Computed values

1. BaCaMn4Bi4 (space group Pm): SevenNet-l3i5 (machine-learned potential) (remark: not the ground state; doubtful: it relaxed to a cell whose proportions differ from the given one's by over 8%) ΔEf -0.09 eV/atom
2. hexagonal Cr6 Ge1 Nb1 Sn5 (space group P6̄m2): MACE-MPA-0 (machine-learned potential) ΔEf 0.23 eV/atom
3. hexagonal Ca1 Cu1 Sn1 (space group P6̄2m): hybrid DFT (HSE06) (remark: doubtful: it includes the strain energy of another functional's geometry) ΔEf -0.39 eV/atom
4. tetragonal Bi1 P2 Sr4 (space group I4̄2d): hybrid DFT (HSE06) ΔEf -1.01 eV/atom